Simulation summary

Formula	Symmetry	Case	Method	Result
Sb2S3	-	2D slab	WC	lowest zone-center optical phonon frequency (negative if imaginary) 55.16 cm-1
tetragonal ZrGeO4	#119	(110) in-plane biaxial strain of +3%	DFT (LDA)	lowest zone-center optical phonon frequency (negative if imaginary) 151.5 cm-1; mean clamped-ion dielectric constant 4.457; directionally averaged long-wavelength refractive index 2.111
MgSiN2	P3m1	-	DFT-PBE	lowest zone-center optical phonon frequency (negative if imaginary) 207.8 cm-1
tetragonal LaC2	#139	-	DFT-r2SCAN	lowest zone-center optical phonon frequency (negative if imaginary) 281.9 cm-1